DFT results

[r2SCAN meta-GGA] AgAlO2 (Pna21), +3% uniaxial strain along [001]: energy relative to the unstrained cell = 4.353 meV/atom, uniaxial stress, positive in tension = 3.883 GPa
[rev-vdW-DF2] Na3Ag2AuF6 (C2/m, monoclinic), (001) biaxial strain, ε∥ = +1.6%, ε⊥ = 0: energy relative to the unstrained cell = 0.467 meV/atom, mean in-plane stress, positive in tension = 0.880 GPa
[sX-LDA] lead diselenide (PbSe2) (I4/mcm, tetragonal), under uniaxial strain of +0.75% in the [100] direction: energy relative to the unstrained cell = 0.138 meV/atom, uniaxial stress, positive in tension = 0.242 GPa
[DFT (PBEsol)] Ba2SrCu3O6 (C2/m), +2.4% biaxial strain in the (100) plane: energy relative to the unstrained cell = 11.40 meV/atom, mean in-plane stress, positive in tension = 5.183 GPa
[PET-OMAD-S (machine-learned potential)] MgZrRu4 (F-43m), +1% biaxial strain in the (001) plane: energy relative to the unstrained cell = -0.983 meV/atom, mean in-plane stress, positive in tension = 1.113 GPa
[r2SCAN meta-GGA] barium hexafluoronickelate(IV) (BaNiF6) (R-3m, rhombohedral), under uniaxial strain of -1% in the [1-100] direction: energy relative to the unstrained cell = 0.344 meV/atom, uniaxial stress, positive in tension = -0.846 GPa
[EAM (force field)] WMo2 (P-1, triclinic), (010) biaxial strain, ε∥ = +3%, ε⊥ = 0: energy relative to the unstrained cell = 54.78 meV/atom, mean in-plane stress, positive in tension = 17.37 GPa
[r2SCAN meta-GGA] B3PAsSb (P3m1), +0.8% uniaxial strain along [0001]: energy relative to the unstrained cell = 0.906 meV/atom, uniaxial stress, positive in tension = 2.576 GPa